{"formula": "amorphous SiO2 with 4.1 OH per nm²", "case": "trimethylaluminium adsorbed on a full inhibitor layer of bis(dimethylamino)dimethylsilane (bound by SiMe2(NMe2)2 + H* → SiC4H12N* + C2H7N; 2.1 per nm²), 1.45 nm² cell", "xc": "transition-state theory on r2SCAN+rVV10", "remark": "not checked against measurements; one patch of a glass that a learned potential made; the slab has a lower form; with estimated vibrations", "Arrhenius activation energy of molecular desorption (250 °C) [eV]": 1.26, "log10 of the prefactor of molecular desorption in s⁻¹ (250 °C)": 18.9, "log10 of the rate constant of molecular desorption in s⁻¹ (150 °C)": 3.9, "log10 of the rate constant of molecular desorption in s⁻¹ (250 °C)": 6.7, "log10 of the rate constant of molecular desorption in s⁻¹ (350 °C)": 8.7}
{"formula": "W (110), bare", "case": "MoCl5 adsorbed on a full inhibitor layer of (dimethylamino)trimethylsilane (bound by SiMe3(NMe2) → SiC5H14N* + ½ H2; 2.0 per nm²), 1.48 nm² periodic slab model", "xc": "transition-state theory on rev-vdW-DF2//r2SCAN+rVV10", "remark": "not checked against measurements; its electronic state is in doubt; the inhibitors move aside, over an unknown barrier; with estimated vibrations", "Arrhenius activation energy of molecular desorption (400 °C) [eV]": 5.21, "log10 of the rate constant of molecular desorption in s⁻¹ (250 °C)": -31.6, "log10 of the rate constant of molecular desorption in s⁻¹ (400 °C)": -20.4, "log10 of the rate constant of molecular desorption in s⁻¹ (550 °C)": -13.3}
{"formula": "amorphous MoO₃ with 4.1 × 10¹⁴ OH/cm² (model of Mo native oxide)", "case": "(cyclopentadienyl)tris(dimethylamido)hafnium adsorbed, 1.46 nm² periodic slab model", "xc": "transition-state theory on r2SCAN+rVV10", "remark": "not checked against measurements; an electron probably moves on adsorption; one patch of a glass that a learned potential made", "Arrhenius activation energy of molecular desorption (250 °C) [eV]": 1.38, "log10 of the prefactor of molecular desorption in s⁻¹ (250 °C)": 20.8, "log10 of the rate constant of molecular desorption in s⁻¹ (150 °C)": 4.4, "log10 of the rate constant of molecular desorption in s⁻¹ (250 °C)": 7.5, "log10 of the rate constant of molecular desorption in s⁻¹ (350 °C)": 9.6, "log10 of the rate constant of molecular desorption in s⁻¹ (450 °C)": 11.1}
{"formula": "a-Al₂O₃ (7.2 OH/nm²)", "case": "dicarbonyl(methylcyclopentadienyl)(nitrosyl)molybdenum adsorbed on a full inhibitor layer of bis(dimethylamino)dimethylsilane (bound by SiMe2(NMe2)2 + H* → SiC4H12N* + C2H7N; 1.8 per nm²), less one molecule per cell,, 1.11 nm² periodic slab model", "xc": "transition-state theory on ωB97M-V//r2SCAN+rVV10", "remark": "not checked against measurements; one patch of a glass that a learned potential made; the slab has a lower form; with estimated vibrations", "Arrhenius activation energy of molecular desorption (250 °C) [eV]": 1.21, "log10 of the rate constant of molecular desorption in s⁻¹ (150 °C)": 4.8, "log10 of the rate constant of molecular desorption in s⁻¹ (250 °C)": 7.6, "log10 of the rate constant of molecular desorption in s⁻¹ (350 °C)": 9.4}
{"formula": "amorphous Si3N4 with 4.3 NH2 and 4.3 NH per nm²", "case": "bis(cyclopentadienyl)dimethylhafnium adsorbed, 1.16 nm² cell", "xc": "transition-state theory on rev-vdW-DF2//r2SCAN+rVV10", "remark": "not checked against measurements; one patch of a glass that a learned potential made; the slab has a lower form", "Arrhenius activation energy of molecular desorption (250 °C) [eV]": 0.62, "log10 of the rate constant of molecular desorption in s⁻¹ (150 °C)": 10.3, "log10 of the rate constant of molecular desorption in s⁻¹ (250 °C)": 11.7, "log10 of the rate constant of molecular desorption in s⁻¹ (350 °C)": 12.7}
{"formula": "Ru (0001), bare", "case": "AlCl3 adsorbed on a full inhibitor layer of aniline (bound by aniline → C6H6N* + ½ H2; 1.9 per nm²), 1.57 nm² periodic slab model", "xc": "transition-state theory on rev-vdW-DF2//r2SCAN+rVV10", "remark": "not checked against measurements; with estimated vibrations", "Arrhenius activation energy of molecular desorption (250 °C) [eV]": 2.42, "log10 of the rate constant of molecular desorption in s⁻¹ (150 °C)": -11.7, "log10 of the rate constant of molecular desorption in s⁻¹ (250 °C)": -6.2, "log10 of the rate constant of molecular desorption in s⁻¹ (350 °C)": -2.5}
{"formula": "adsorbate-free amorphous HfO₂", "case": "tetrakis(dimethylamido)hafnium adsorbed, 1.19 nm² periodic slab model", "xc": "transition-state theory on rev-vdW-DF2//r2SCAN+rVV10", "remark": "this method missed its lab check on desorption; one patch of a glass that a learned potential made; the adsorbed molecule has a nearly broken bond", "Arrhenius activation energy of molecular desorption (250 °C) [eV]": 3.13, "log10 of the rate constant of molecular desorption in s⁻¹ (150 °C)": -14.1, "log10 of the rate constant of molecular desorption in s⁻¹ (250 °C)": -6.9, "log10 of the rate constant of molecular desorption in s⁻¹ (350 °C)": -2.1, "log10 of the rate constant of molecular desorption in s⁻¹ (450 °C)": 1.4}
{"formula": "Mo (110), bare", "case": "FC6H4NH2 adsorbed, 1.12 nm² periodic slab model", "xc": "transition-state theory on optB88-vdW//r2SCAN+rVV10", "remark": "not checked against measurements", "Arrhenius activation energy of molecular desorption (250 °C) [eV]": 2.79, "log10 of the rate constant of molecular desorption in s⁻¹ (150 °C)": -14.1, "log10 of the rate constant of molecular desorption in s⁻¹ (250 °C)": -7.7, "log10 of the rate constant of molecular desorption in s⁻¹ (350 °C)": -3.4, "log10 of the rate constant of molecular desorption in s⁻¹ (450 °C)": -0.3}
{"formula": "Cu (111), bare", "case": "N,N-dimethylaniline adsorbed, 0.88 nm² periodic slab model", "xc": "transition-state theory on optB88-vdW//r2SCAN+rVV10", "remark": "not checked against measurements", "Arrhenius activation energy of molecular desorption (250 °C) [eV]": 1.01, "log10 of the rate constant of molecular desorption in s⁻¹ (150 °C)": 5.2, "log10 of the rate constant of molecular desorption in s⁻¹ (250 °C)": 7.6, "log10 of the rate constant of molecular desorption in s⁻¹ (350 °C)": 9.1, "log10 of the rate constant of molecular desorption in s⁻¹ (450 °C)": 10.2}
{"formula": "clean TiN(100) surface", "case": "bis(cyclopentadienyl)ruthenium adsorbed on a full inhibitor layer of pyridine (bound by pyridine → C5H4N* + ½ H2; 4.5 per nm²), 1.78 nm² periodic slab model", "xc": "transition-state theory on optB88-vdW//r2SCAN+rVV10", "remark": "not checked against measurements; with estimated vibrations", "Arrhenius activation energy of molecular desorption (250 °C) [eV]": 0.63, "log10 of the rate constant of molecular desorption in s⁻¹ (150 °C)": 8.8, "log10 of the rate constant of molecular desorption in s⁻¹ (250 °C)": 10.3, "log10 of the rate constant of molecular desorption in s⁻¹ (350 °C)": 11.2}